Simulation summary

Y0.5La0.5B6 [Pm-3m, No. 221], random alloy by DFT (r2SCAN) => average Y–B bond length 3.02 angstrom, average La–B bond length 3.03 angstrom
NiW0.25Mo0.75O4 [P2/c, No. 13], random alloy by r²SCAN+U => average W–O bond length 1.94 angstrom, average Mo–O bond length 1.94 angstrom
Nb3Te0.25Pb0.75 [Pm-3n, No. 223], random alloy by DFT (r2SCAN) => average Nb–Te bond length 2.95 angstrom, average Nb–Pb bond length 2.99 angstrom
Fe2Mn0.25V0.75Al [Fm-3m, No. 225], random alloy by DFT (r2SCAN) (remark: HSE06's gap comes out narrower than the semilocal one, so one of them is wrong) => average Fe–Mn bond length 2.45 angstrom, average Fe–V bond length 2.45 angstrom